Computed values

DFT (PBEsol) gives GeSSeSn(11-20) (R3m, No. 160) (t_film = 8.0 Å) a VBM depth below vacuum of 4.71 eV.

DFT-LDA predicts that zinc blende hafnium carbide(110) (F-43m, No. 216) (t_film = 14.3 Å) has a VBM depth below vacuum of 3.44 eV.

HSE06@PBE gives Cs2I6Pd(100) (I4/mmm, No. 139) (t_film = 9.2 Å) a VBM depth below vacuum of 6.55 eV.

revTPSS gives rock salt lithium chloride(001) (Fm-3m, No. 225) (t_film = 5.1 Å) a VBM depth below vacuum of 7.21 eV.

DFT-LDA gives a 2D form of PtSe8Sn3 (C2/m, No. 12) (number of layers: 2) a VBM depth below vacuum of 6.01 eV.

DFT (PBE) predicts that a neutral Se vacancy (6-fold site) in a sheet of Y2Se3 (35-atom cell) has a VBM depth below vacuum of 5.34 eV.

r2SCAN meta-GGA predicts that Li2O6SbTa(11-20) (R-3, No. 148) (t_film = 10.4 Å) has a VBM depth below vacuum of 7.45 eV.

r2SCAN+rVV10 predicts that a 2D form of InSbSe2Te (remark: doubtful) has a VBM depth below vacuum of 4.83 eV.

optB88-vdW gives the (110) surface of zinc-blende SiGe (F-43m) (7.9 Å film, hydrogen-capped) a VBM depth below vacuum of 4.71 eV.

HSEsol gives FMgNZn(11-20) (P-6m2, No. 187) (t_film = 5.3 Å) a VBM depth below vacuum of 5.33 eV.

rSCAN predicts that ordered AlAs0.5P0.5(11-20) (P3m1, No. 156) (t_film = 5.9 Å) has a VBM depth below vacuum of 5.86 eV.

optB86b-vdW gives a sheet of BiSbSeTe2 (R3m) (1 layer) (remark: doubtful) a VBM depth below vacuum of 5.23 eV.